DFT results

- bare (100)-oriented Si substrate with p(2×2)-ordered buckled dimers vs. an a-HfO2 substrate with 6.7 surface OH groups/nm², initial uptake of BCl3 with no inhibitor, precursor supplied at 10 Pa: transition-state theory on rev-vdW-DF2//r2SCAN+rVV10 (no better than guessing on published processes) (remark: this method missed its lab check on sticking probabilities; first steps on ideal surfaces, not a film's selectivity; one patch of a glass that a learned potential made; the limits are for a further step that takes 1 s or no time; this approach missed its lab check on selectivity; uptake on HfO2 may be too high; uptake on bare Si may be too high) lower bound of the common logarithm of the bare Si to HfO2 uptake-rate ratio at T = 500 °C -2.7, lower bound of the common logarithm of the bare Si to HfO2 uptake-rate ratio at T = 600 °C -4.2, upper bound of log₁₀ of the uptake rate on bare silicon relative to HfO2 at 500 °C 0.0, upper bound of log₁₀ of the uptake rate on bare silicon relative to HfO2 at 600 °C 0.0